Calculated properties

A-type lanthanum oxide, fluorine interstitial (F_i) / r²SCAN (remark: the guest may have taken a host atom's site) / nearest-neighbour distance dNN of F (neighbour: La), charge +1: 2.45 Å
hafnium substituting for indium near the interface of amorphous HfO2 on amorphous In2O3, at a depth of 3.0 Å in amorphous In2O3 from interface 1 / TASK (remark: one site in one model; one charge is only metastable; the glass itself may hold the carrier; the same calculation in HSE06 missed its lab check) / +2/+1 CTL referenced to the VBM of amorphous In2O3: -0.50 eV
low quartz (silica), tellurium dopant on an oxygen site (Te_O), spin state with total moment 1 μB for defect charge +1 and 0 μB for defect charge 0 / r²SCAN / configuration-coordinate difference ΔQ between the q = +1 and q = 0 equilibrium geometries: 2.06 amu^½ Å / max. atomic displacement, +1/0: 0.16 Å
H2O adsorbed on bare monoclinic ZrO2(-111), coverage 0.75 per nm², intact / HSE06-D3//r2SCAN+rVV10 (remark: at best metastable, as a reacted form is lower in r2SCAN+rVV10) / ΔE_ads (negative means binding): -1.27 eV
In-Ga-Zn oxide (amorphous, 10:1:1 metal atomic ratio), In atom (neighbours O at 2.14, 2.16, 2.17, 2.18, 2.18 and 2.39 Å; nearest metal Ga at 3.02 Å; 5.08 Å from the defect) at an O vacancy (charge +1; the missing O was bonded to 3 In; nearest metals In at 1.7 Å, In at 2.2 Å, In at 2.3 Å, In at 3.2 Å and In at 3.6 Å) / LAK on r2SCAN geometries (remark: a learned potential made the glass; this form is never the stable one in HSE06) / s-projected atomic spin population (PAW sphere): 0.002 electrons / atomic p spin population (PAW sphere): 0.001 electrons / d-orbital spin population in the atom's PAW sphere: 0.001 electrons
conversion of adsorbed N(CH3)3 and adsorbed oxygen into adsorbed CH3N(CH2)CH3 and adsorbed OH on Mo(110) / optB88-vdW//rev-vdW-DF2 (remark: not checked against measurements) / surface reaction energy ΔE, each adsorbate in its own cell: 0.49 eV
single adatom of Cu on W(110) with one quarter of its top-layer sites taken by Zr / RPBE (remark: not checked against measurements; the added element's arrangement is assumed) / lowest-barrier direction's hop activation energy: 0.640 eV
In-Ga-Zn oxide (amorphous, 5:1:3 metal atomic ratio), O atom (bonded to 3 In and 1 Zn; 2.67 Å from the defect) at an O vacancy holding two H (charge 0; as two H on metals; the missing O was bonded to 3 In and 1 Zn; nearest metals In at 1.9 Å, In at 2.5 Å, In at 2.5 Å, Zn at 2.6 Å and In at 3.6 Å) / HSE06 on r2SCAN geometries (remark: such values missed their lab check; a learned potential made the glass) / ¹⁷O quadrupolar coupling constant C_Q: -3.35 MHz
InF3(01-12) facet, reaction In* + 3 F* + 2 C2H6(g) → In vacancy + InF(C2H5)2(g) + 2 HF(g) at a top In atom (originally bonded to 6 F), 1.17 nm² slab cell / rev-vdW-DF2//r2SCAN+rVV10 (remark: r2SCAN+rVV10 missed its lab check on which materials etch) / overall energy of reaction per atom etched: 5.58 eV
clean Co(0001) surface, reacted SiH4 (split into SiH3 (on Co) and H (on Co)), coverage = 1.19/nm2 / r2SCAN on r2SCAN+rVV10 geometries (remark: other products may be lower) / work function (WF) of the surface with the adsorbed species: 4.59 eV
polar orthorhombic (Pca21) Hf0.5Zr0.5O2 with Ce on 6.25% of the cation sites, (111) film at 0% biaxial strain, one quasi-random Hf15Zr15Ce2O64 cell, single domain, axis 1 the long one and 3 along the polarization as counted from fluorite / GGA-PBEsol (remark: not checked against measurements) / e33: -1.46 C m⁻² / e31: -1.47 C m⁻² / e32: -1.56 C m⁻² / e15: -0.19 C m⁻² / e24: 0.73 C m⁻²
the Σ5 (740)/(810)[001] asymmetric tilt grain boundary in fcc Al / GGA-PBEsol (remark: the same calculation in r2SCAN missed its lab check) / EGB: 0.570 J/m²